Calculated properties

We ran MACE-MPA-0+D3(BJ) (machine-learned potential) on Cs4ZnP2 (R-3m) and found that its stiffness matrix element C11 is 22.47 GPa, its stiffness matrix element C12 is 8.21 GPa, its stiffness matrix element C13 is 9.27 GPa, its stiffness matrix element C33 is 33.81 GPa, its stiffness matrix element C44 is -9.30 GPa and its maximum phonon frequency at Γ (simulation cell) is 439.0 cm-1.
We ran PBEsol on Be4ZrTi (Immm) (-0.5% biaxial strain in the (001) plane) and found that its average DOS within approximately ±0.2 eV of the Fermi level is 0.536 states/eV per atom, its E(ε) − E(0) is 0.513 meV/atom and its average of the two in-plane principal stresses (tension taken as positive) is -1.455 GPa.